tetragonal CuAlSnSe4 (I-4); r2SCAN and r2SCAN+rVV10; electronic permittivity: 8.24; ionic permittivity: 2.31; refractive index: 2.87; birefringence: 0.086; reflectance below the gap: 0.234; electronic polarisability: 29.0 Å³ per formula unit